{"formula": "clean Si(001)-(2×1) with a top layer of Ge", "case": "neutral Sb atom on Si's site, 2.36 nm² cell", "xc": "rev-vdW-DF2//r²SCAN+rVV10", "remark": "r2SCAN+rVV10 missed its lab check; may include the trapping of the dopant's carrier; the reference's carrier lies at the surface, so it depends on that one's depth", "E(layer 2) − E(layer 9) [eV]": -0.70}
{"formula": "clean silicon (001) surface with a 2×1 reconstruction", "case": "neutral C atom on Si's site, 2.36 nm² cell", "xc": "rev-vdW-DF2//r²SCAN+rVV10", "remark": "r2SCAN+rVV10 missed its lab check", "E(layer 2) − E(layer 9) [eV]": -0.23}